DFT (PBE) predicts that a (010)-oriented surface of Ti₂N₂O (space group Cmc2₁, #36) (thickness t = 6.1 Å) has a conduction band minimum below the vacuum level of 2.76 eV.
PET-OMat-S (machine-learned potential) predicts that L10 PdPt has a Hill shear modulus of 44.73 GPa, a polycrystalline Young's modulus (Hill) of 125.0 GPa, a ΔH_mix from the Fm-3m end members Pd and Pt of -47.22 meV atom⁻¹, a ν_H of 0.398, a longitudinal sound velocity v_l (polycrystalline) of 4.026 km s⁻¹ and a transverse sound velocity v_t of the polycrystalline aggregate of 1.658 km s⁻¹.
DFT-LDA gives YTaBr4Cl4 (space group P2) an E_mix (ref. YTaCl₈ and YTaBr₈, both P2) of -0.814 meV atom⁻¹ and a harmonic mean of the directional hole effective masses of 1.447 m_e.
SevenNet-0 (machine-learned potential) predicts that the (010) surface of GaAl4As5 (space group Imm2) (10.1 Å film) has an E_surf of 0.60 J m⁻².
optB88-vdW gives a P-for-As substitution in Cu₄SbAs (space group P4mm, #99) (on 1 of 4 sublattice sites) (remark: doubtful: it includes the strain energy of another functional's geometry) a ΔE_sub of 0.10 eV.
HSE06@PBE predicts that a (111) film of CaF2 (about 13 Å thick, with Cl for the outermost F) has a calculated bandgap of 6.82 eV.
DFT-LDA predicts that a free-standing 2D crystal of FeCl₂ (space group R-3m, #166) (number of layers: 1) has a vacuum work function of 5.67 eV.
rev-vdW-DF2 gives a free-standing 2D crystal of SnPtS₄ (space group C2/m, #12) (number of layers: 1) a conduction band minimum below the vacuum level of 5.09 eV.